formula	system	theory	remark	result
Mo(110), with half a layer of O in threefold hollows (2×1)	surface Mo atom (bonded to 2 O and 10 Mo, and to Cl of the adsorbate; 1.1 Å below the adsorbate-free surface's top heavy atom) beside reacted SiH2Cl2 (split into ClH2Si (on O) and Cl (on Mo)), coverage 0.89 per nm²	r2SCAN+rVV10	other products may be lower	shortest Mo–O bond length 2.04 angstrom; longest Mo–O bond length 2.22 angstrom; shortest Mo–Mo bond length 2.68 angstrom; maximum Mo–Mo bond length 3.17 angstrom; Mo(surface)-Cl(adsorbate) bond distance 2.55 angstrom
amorphous Hf2Si2O5N2	reaction Hf-N + NH3 → Hf-NH2 + H-N of one molecule with one Hf-N bond, at one 2 Å bond picked as typical, with the attacked Hf bonded to 5 O and 1 N, and the leaving N to 2 Si and 1 Hf at angles of 100° and 139° to the bond	r2SCAN+rVV10	barely checked against measurements; a learned potential made the glass; other bonds change too; probably about 0.2 eV too low, to judge by coupled cluster on molecules; the search is unsure in glasses with a metal; includes the molecule's move from another atom, where it may react more easily; the attacked bond doesn't fully break; a higher saddle may lie on the way	activation energy relative to the molecule's lowest-energy state next to the bond 1.41 eV